dissociation of adsorbed H₂ into 2 adsorbed H atoms on Mo(110) at a H precoverage of 10.7 nm⁻², 1.12 nm² cell / r2SCAN+rVV10//rev-vdW-DF2 (remark: not checked against measurements; it may split as it lands) / energy of reaction with all species adsorbed separately -1.20 eV
bixbyite In2O3 (Ia-3), S on O's site, net spin 0 μB at charge +4 and 1 μB at charge +3, in a metastable form at charge +4 / r²SCAN (remark: the same atoms are lower as another defect; one charge is never the lowest (negative U); one vibration describes it poorly; one charge would lose its carrier to a band; the carrier changes its orbital on the way; the host also self-traps holes; such barriers missed their lab check, and real ones can be far lower) / height of the crossing point above the initial-state minimum in the configuration coordinate diagram, hole capture at q = +3 1.16 eV
a-In-Zn-O (cation ratio In:Zn = 1:3), O atom (bonded to 1 In and 3 Zn at 2.01 to 2.18 Å), defect-free, quenched sample 4 / LAK on r2SCAN geometries (remark: such values missed their lab check; a learned potential made the glass) / nuclear quadrupole coupling constant C_Q of ¹⁷O -1.65 MHz
bare WC(0001), ending in W, reaction aniline → NHPh* + H* (by N-H scission), 0.88 nm² cell, gas at 10 Pa / transition-state theory on rev-vdW-DF2//r2SCAN+rVV10 (remark: this method missed its lab check on sticking probabilities; assumes that the H is carried off) / log10(net TOF / s⁻¹) at 150 °C, without competing reactions 4.2 / log10(net TOF / s⁻¹) at 250 °C, without competing reactions 4.4 / log10(net TOF / s⁻¹) at 350 °C, without competing reactions 4.3 / log10(net TOF / s⁻¹) at 450 °C, without competing reactions 4.3
scission of the Si-N bond of Si(OH)₃-NH₂ (a Si3N4 model cluster) by OH⁻ in aqueous solution, 1 further explicit water, etchant at 1 mol/L, associative path / ωB97M-V/SMD//B3LYP-D4 (remark: this method missed its lab check; in ωB97M-V/SMD it lies below a neighboring minimum, so is no barrier from that side; with so few waters the separated reactants lie too high, so the etchant seems too reactive) / Gibbs energy ΔG of transition state 3 (hydrogen transfer step) with respect to infinitely separated reactants at 25 °C -9.4 kJ/mol / ΔG‡ of TS4 (Si–N bond scission) measured from the separated reactants at 25 °C -11.1 kJ/mol
gas-phase bond cleavage in MoOCl₃⁻ yielding MoOCl₂ + Cl⁻ / ωB97M-V//ωB97X-D3(BJ) (remark: not checked against measurements) / energy change on dissociation at 0 K 2.87 eV
wz-AlN with a cation-site In concentration of 33.3%, (0001) film at -3% biaxial strain, one quasi-random Al32In16N48 cell / r²SCAN (remark: not checked against measurements) / longitudinal bulk acoustic wave velocity along the c axis, open circuit 8.93 km/s
non-polar orthorhombic (Pbcn) HfO2 with Ti on 37.5% of the cation sites, stress-free, one quasi-random Hf20Ti12O64 cell / r²SCAN (remark: not checked against measurements) / energy above the monoclinic phase 4.6 meV per formula unit
reactant complex of the gas-phase reaction Mo(MeCp)(CO)2(NO) + C6H5OH → Mo(OC6H5)(CO)2(NO) + MeCpH, singlet; second reactant: a molecular model of a phenolic hydroxyl; surface modeled: an oxidised carbon mask, or a resist; MeCpH: 1-methylcyclopentadiene / PBE0-D3(BJ)//ωB97X-D3(BJ) (remark: not checked against measurements) / H − H(separated reactants) at 298 K -35.1 kJ/mol
Cl⁻ production by DEA to gas-phase ZrCl₄(C₂H₄) with ZrCl₃(C₂H₄) as the neutral fragment / r2SCAN-D4//ωB97X-D3(BJ) (remark: not checked against measurements) / 0 K thermochemical limit for the reaction 0.34 eV
gaseous MoI4 / r2SCAN-D4//ωB97X-D3(BJ) (remark: the singlet is spin-contaminated, so the true gap may be twice this) / spin-state splitting (singlet minus triplet) 39.8 kJ/mol
w-AlN with 8.33% Y on the cation sublattice, ordered as complete columns parallel to c, stress-free, Al44Y4N48 cell, uniform polarization reversal through the layered hexagonal structure / r2SCAN+rVV10 (remark: this method missed its lab check; real films switch at far lower fields) / intrinsic switching field from the maximum slope of the energy path, forward 34.2 MV/cm / intrinsic coercive field from the maximum slope of the switching path, backward 34.1 MV/cm
monoclinic P21/c phase of ZrO₂ with 12.5% substitutional Mo on the cation sublattice, compensated by vacancies on 6.25% of the same sublattice, stress-free, one quasi-random Zr26Mo4O64 cell / r2SCAN+rVV10 / monoclinic β angle 98.6 ° / cell volume per cation 34.79 Å³
amorphous 2:1:1 indium-gallium-zinc oxide, In atom (with a share of the trapped electrons; neighbours O at 2.11, 2.17, 2.20 and 2.21 Å; nearest metal In at 2.86 Å; 3.76 Å from the defect) at an O vacancy holding one H (charge -1; as H on metal; the missing O was bonded to 1 In and 2 Ga; nearest metals Ga at 1.9 Å, In at 2.0 Å, Ga at 2.7 Å, Zn at 3.1 Å and Zn at 3.3 Å) / r²SCAN (remark: a learned potential made the glass; it may ionize in a larger cell; metals trap two of the electrons, and in HSE06 such forms are almost never as stable as charge +1) / defect-induced increase in the s-electron population of the atom's sphere 0.06
free pair of neutral zirconium and osmium atoms, lowest electronic state found, relative to the separate atoms / scalar-relativistic CCSD(T) (remark: not checked against measurements; less sure, as one determinant describes the pair poorly) / V(r = 0.8 Å) 627.9 eV
MoSi₂ (I4/mmm), Na_Mo / RPBE on r2SCAN geometries (remark: not checked against measurements; may not be converged with the cell's size) / E_sol(Na), μ_Na = E_bulk(Na), μ_Mo = E_bulk(Mo) 4.74 eV